First-principles data

A surface Zr atom (bonded to 6 O, and to Cl of the adsorbate; 1.6 Å below the adsorbate-free surface's top heavy atom) beside intact adsorbed SiMe3Cl on hydroxylated (-111) surface of monoclinic ZrO2 with 4.5 bridging OH groups per nm² (θ = 0.75 nm⁻²) was studied in r²SCAN+rVV10 (remark: at best metastable, as a reacted form is lower), where its length of the shortest zirconium–oxygen bond equals 2.00 Å, its longest Zr–O bond length equals 2.32 Å and its Zr(surface)-Cl(adsorbate) bond distance equals 3.04 Å.